Calculated properties

crystal, space group, system, theory, remark, result, observed
ZrSe2 (zirconium(IV) selenide), "P21/c, monoclinic", -, PBEsol, -, density 6.071 g/cm³; mean distance to the nearest neighbour 2.651 Å; lattice constant a 6.291 Å; lattice constant b 6.675 Å; lattice constant c 6.561 Å; β of the conventional cell 98.26 °, ZrSe2 (P-3m1): density = 5.47 g/cm³
CaHfO6PbTi, "I-4, tetragonal", "biaxial ε_∥ = +2%, (110) plane", PET-MAD-S 1.6+D3(BJ) (machine-learned potential), -, volume 12.7 Å³ per atom, -
Cr2Ga2O7Sr, "C2/c, monoclinic", -, r2SCAN, -, "calculated gap between filled and empty bands at the mesh's k-points, which can be wider than the band gap (0 if under 0.1 eV) 1.14 eV", -
TaW, Cmmm, -, r2SCAN, doubtful: it includes the strain energy of another functional's geometry, formation energy -0.05 eV per atom, -
Ba2Cr2O7Si, "P21, monoclinic", -, PBE+U, -, largest spin moment on one atom 2.980 μB, -
Pd2GeSi, Pmn21, -, r2SCAN, -, density of states within about 0.2 eV of the Fermi level 0.230 states/eV per atom, -
AsGa3P2, "Cc, monoclinic", "biaxial ε_∥ = -2%, (001) plane", GLLB-SC, -, hole mass (harmonic mean over directions) 0.220 m_e, -
Hf2ZrTaSe8, P2/m, +1% uniaxial strain along [010], PBE+D3(BJ), doubtful, density of states within about 0.4 eV of the Fermi level 0.272 states/eV per atom, -